Calculated properties

TiSnSi2O8 in P3, P3 ordering, 50% unlike pairs
functional: MACE-MPA-0 (machine-learned potential)
ΔE relative to the P3 ordered structure (25% unlike pairs): -12.05 meV/atom